First-principles data

Crystal; Space group; System; Theory; Remark; Result
HfMo2N; Cmmm; -; r2SCAN-L; -; "density of states within about 0.2 eV of the Fermi level 0.771 states/eV per atom; mean Fermi velocity 3.486 10⁵ m/s"
Si₇C; #115; -; GFN1-xTB (tight binding); -; density of states within about 0.2 eV of the Fermi level 0.041 states/eV per atom
Ti₂WZrSi₄; #6; -; r2SCAN+SOC; -; density of states within about 0.2 eV of the Fermi level 0.514 states/eV per atom
NiCo₄; #71; -; MS0; -; "density of states within about 0.2 eV of the Fermi level 0.642 states/eV per atom; spin polarisation near the Fermi level -52.18 %; largest spin moment on one atom 1.766 μB"
Ga₂AgAu₂Lu; #164; -; HSE06; -; density of states within about 0.2 eV of the Fermi level 0.340 states/eV per atom
Zn₃AuAl₂; #166; lattice parameters set to Mg₂AuZn₃ values; r2SCAN-L; -; density of states within about 0.2 eV of the Fermi level 0.358 states/eV per atom
ScZr2N3; Immm; -; LDA; -; density of states within about 0.2 eV of the Fermi level 0.267 states/eV per atom
Nb4N2SnS; P-6m2; -; MS2; -; density of states within about 0.2 eV of the Fermi level 0.708 states/eV per atom
MnNiCaGe₂; #119; -; PBEsol; -; "density of states within about 0.2 eV of the Fermi level 0.744 states/eV per atom; spin polarisation near the Fermi level -1.58 %; shear modulus (Hill average) 45.35 GPa; Young's modulus (Hill average) 115.0 GPa; elastic constant C11 135.9 GPa; elastic constant C12 28.38 GPa"
ZrTiTe4; P2/m; -; r2SCAN+rVV10; doubtful; density of states within about 0.2 eV of the Fermi level 0.305 states/eV per atom
SnSc₂; #194; -; PBEsol; -; "density of states within about 0.2 eV of the Fermi level 1.514 states/eV per atom; shear modulus (Hill average) 39.80 GPa; Young's modulus (Hill average) 102.1 GPa; elastic constant C11 137.3 GPa; elastic constant C12 80.32 GPa; elastic constant C13 29.25 GPa"
NiPtAgW; #119; lattice parameters set to WRhPtNi values; r2SCAN+rVV10; -; "density of states within about 0.2 eV of the Fermi level 0.755 states/eV per atom; mean Fermi velocity 2.881 10⁵ m/s; largest spin moment on one atom 0.000 μB"